Crystal, Symmetry, System, Functional, Result
cadmium peroxide, Pnnm, -, r²SCAN, E_f -0.65 eV per atom
Bi2Mg5Sb8, I4_122, temperature: 300, r2SCAN+rVV10, phonon thermal conductivity along the c axis at 300 K from r2SCAN Boltzmann transport calculations 1.80 W/m·K